First-principles data

| Formula | Case | Functional | Remark | Result |
|---|---|---|---|---|
| Cr impurity at the (11-24) symmetric tilt boundary with [1-100] tilt axis in hexagonal close-packed Ru | substituting on the most compressed Ru site, one solute atom per 0.65 nm² | r²SCAN | this method missed its lab check | E_seg vs. substitutional solute in bulk Ru (E_seg < 0: segregation favored) -0.10 eV |
| Cl at the coincidence interface of Ru(0001) with Ti(0001) | one solute atom per 1.01 nm², matched at 16:13 surface cells, rotated by 13.9°, Ti strained by 2.2% and 2.2% | GGA-PBEsol | not checked against measurements; an idealized interface, with no sites tried inside the Ti; a lower structure may exist; a lower, rearranged form isn't counted | segregation energy at the most stable site, relative to a substitutional site in bulk Ru (negative = favorable segregation) -1.81 eV |